Simulation summary

CH$_{2}$NC* dissociation to CHNC* + H* at the (111) surface of nickel | rev-vdW-DF2 (remark: this method missed its lab check) | energy barrier for the surface reaction from the adsorbed initial state 0.70 eV
the reaction Al(N(CH3)2)I* → Al(N(CH3)2)* + I* on Al-terminated θ-CuAl2(001) | RPBE//rev-vdW-DF2 (remark: the surface itself rearranges) | energy barrier for the surface reaction from the adsorbed initial state 0.76 eV
surface step C$_{2}$H$_{5}$(ads) → CH$_{3}$CH(ads) + H(ads) on CsCl-structured RuSi(110) with mixed Ru/Si termination | RPBE//rev-vdW-DF2 | energy barrier for the surface reaction from the adsorbed initial state 1.05 eV
CH$_{3}$CH(CH$_{3}$)OH* dissociation to CH$_{3}$CH(CH$_{2}$)OH* + H* at the (111) surface of copper | RPBE//rev-vdW-DF2 (remark: the reactant is unbound in this method, so this means little) | energy barrier for the surface reaction from the adsorbed initial state 1.76 eV
surface decomposition of CH$_{3}$NH* to CH$_{2}$NH* + H* on the Al termination of Al$_{3}$Ti(110) | rev-vdW-DF2 (remark: this method missed its lab check) | energy barrier for the surface reaction from the adsorbed initial state 1.43 eV
CH$_{2}$OH(a) → CH$_{2}$(a) + OH(a) at the Al-terminated RuAl(100) surface | optB88-vdW//rev-vdW-DF2 (remark: the same calculation in rev-vdW-DF2 missed its lab check) | energy barrier for the surface reaction from the adsorbed initial state 0.51 eV
surface decomposition of SiCl$_{2}$* to SiCl* + Cl* on the Si termination of NbSi$_{2}$(10$\bar{1}$2) | RPBE//rev-vdW-DF2 | energy barrier for the surface reaction from the adsorbed initial state 0.27 eV | E$_{TS}$ relative to the gas-phase reactant -1.15 eV
dissociation of H from adsorbed BH$_{2}$OC(CH$_{3}$)(CHC(CH$_{3}$)(O)), leaving BHOC(CH$_{3}$)(CHC(CH$_{3}$)(O))* with H* also adsorbed, at Ru(10$\bar{1}$5) | r2SCAN+rVV10//rev-vdW-DF2 (remark: the same calculation in rev-vdW-DF2 missed its lab check) | energy barrier for the surface reaction from the adsorbed initial state 0.08 eV | E$_{TS}$ relative to the gas-phase reactant -3.53 eV
the reaction SiClI2* → SiI2* + Cl* on Si-terminated C54-TiSi2(111) | RPBE//rev-vdW-DF2 | energy barrier for the surface reaction from the adsorbed initial state 0.21 eV
CH$_{3}$CH$_{2}$CH$_{2}$CH* dissociation to CH$_{3}$CH$_{2}$CH$_{2}$C* + H* at the (110) surface of tungsten | optB88-vdW//rev-vdW-DF2 (remark: the same calculation in rev-vdW-DF2 missed its lab check) | energy barrier for the surface reaction from the adsorbed initial state 0.23 eV
the reaction CO* → C* + O* on Ni/Si-terminated NiSi(010) (axes b < a < c) | optB88-vdW//rev-vdW-DF2 (remark: the same calculation in rev-vdW-DF2 missed its lab check) | energy barrier for the surface reaction from the adsorbed initial state 1.17 eV | E$_{TS}$ relative to the gas-phase reactant -0.03 eV
Ir(CH$_{2}$CHCH)(CO)$_{3}$* decomposition to Ir(CO)$_{3}$* + CH$_{2}$CHCH* on an Si-terminated IrSi(011) slab with axes labelled so that b < a < c | optB88-vdW//rev-vdW-DF2 (remark: the same calculation in rev-vdW-DF2 missed its lab check; a lower path, on which other bonds change too, may exist) | energy barrier for the surface reaction from the adsorbed initial state 0.89 eV
reaction Al(Cp)* → Al* + (Cp)* on Al/Co-terminated CoAl(110) | optB88-vdW//rev-vdW-DF2 (remark: the same calculation in rev-vdW-DF2 missed its lab check) | energy barrier for the surface reaction from the adsorbed initial state 1.02 eV | E$_{TS}$ relative to the gas-phase reactant -1.92 eV
loss of N(CH$_{3}$)$_{2}$ from surface-bound AlH(N(CH$_{3}$)$_{2}$), giving AlH* + N(CH$_{3}$)$_{2}$*, on Al/Ni-terminated NiAl(110) | RPBE//rev-vdW-DF2 | energy barrier for the surface reaction from the adsorbed initial state 1.11 eV
dissociation of adsorbed SiCl$_{3}$I into adsorbed SiCl$_{2}$I and an adsorbed Cl atom on Ni-terminated δ-Ni$_{2}$Si(100) (axes b < a < c) | r2SCAN+rVV10//rev-vdW-DF2 (remark: the same calculation in rev-vdW-DF2 missed its lab check; the saddle is mainly another motion than the bond's breaking) | energy barrier for the surface reaction from the adsorbed initial state 0.36 eV | E$_{TS}$ relative to the gas-phase reactant -1.14 eV
CH$_{3}$CH* dissociation into CH$_{3}$* and CH* on the Al/Ir-terminated IrAl(110) surface | optB88-vdW//rev-vdW-DF2 (remark: the same calculation in rev-vdW-DF2 missed its lab check) | energy barrier for the surface reaction from the adsorbed initial state 1.26 eV
CH$_{3}$OH* dissociation to CH$_{3}$O* + H* at the (111) surface of platinum | RPBE//rev-vdW-DF2 | energy barrier for the surface reaction from the adsorbed initial state 0.94 eV | E$_{TS}$ relative to the gas-phase reactant 0.99 eV
CH$_{3}$N(C)CH$_{2}$(ads) → CH$_{3}$NC(ads) + CH$_{2}$(ads) on Mo(110) | r2SCAN+rVV10//rev-vdW-DF2 (remark: the same calculation in rev-vdW-DF2 missed its lab check) | energy barrier for the surface reaction from the adsorbed initial state 0.63 eV
conversion of Ta(NH$_{3}$)Cl$_{5}$* to Ta(HCl)(NH$_{2}$)Cl$_{4}$* on N-terminated ε-TaN(10$\bar{1}$1) | rev-vdW-DF2 (remark: this method missed its lab check; only an estimate, as no saddle converged; the top lies below the separated reactants or products) | energy barrier for the surface reaction from the adsorbed initial state 2.03 eV
elementary step *SiCl$_{3}$ → *SiCl$_{2}$ + *Cl on tetragonal-phase MoSi$_{2}$(110) with mixed Mo/Si termination | rev-vdW-DF2 (remark: this method missed its lab check) | energy barrier for the surface reaction from the adsorbed initial state 0.05 eV
Ta(C$_{2}$H$_{4}$)F$_{4}$(a) → TaF$_{4}$(a) + C$_{2}$H$_{4}$(a) at the Al-terminated Al$_{3}$Ta(110) surface | r2SCAN+rVV10//rev-vdW-DF2 (remark: the same calculation in rev-vdW-DF2 missed its lab check) | energy barrier for the surface reaction from the adsorbed initial state 0.90 eV
CH$_{3}$NH$_{2}$(a) → CH$_{3}$(a) + NH$_{2}$(a) at the Si-terminated TaSi$_{2}$(10$\bar{1}$2) surface | rev-vdW-DF2 (remark: this method missed its lab check) | energy barrier for the surface reaction from the adsorbed initial state 1.73 eV | E$_{TS}$ relative to the gas-phase reactant 0.68 eV
reaction Ti(CH3CH(CH3)O)2(NH)* → Ti(CH3CH(CH3)OH)(CH3CH(CH3)O)N* on N/Ti-terminated TiN(100) | r2SCAN+rVV10//rev-vdW-DF2 (remark: the same calculation in rev-vdW-DF2 missed its lab check) | energy barrier for the surface reaction from the adsorbed initial state 2.00 eV
the reaction IrF* → Ir* + F* on Ir(211) precovered with 16.4 B per nm², 1.09 nm² cell | optB88-vdW//rev-vdW-DF2 (remark: the same calculation in rev-vdW-DF2 missed its lab check on clean surfaces' barriers; the saddle has no imaginary mode on a rigid slab; the surface itself rearranges) | energy barrier for the surface reaction from the adsorbed initial state 0.40 eV | difference in gas-referenced transition-state energy between the covered and clean surfaces (covered − clean) -0.95 eV